DFT results

Q: What does r2SCAN give for the (110) surface of Ca3TlN (space group Pm-3m)?
A: The work function Φ is 2.44 eV.

Q: What does r2SCAN+D4 give for orthorhombic GeAs2 (germanium diarsenide) (space group Pbam, no. 55)?
A: The E_form is -0.06 eV atom⁻¹.

Q: What does PBEsol give for tetragonal Cd9Mg2Sr (space group I41/amd, no. 141)?
A: The net magnetic moment μ is 0.00 μ_B/atom.

Q: What does r2SCAN give for tetragonal CuNi4Zn3 (space group I4/mmm, no. 139)?
A: The mean atomic volume is 11.4 Å³ per atom.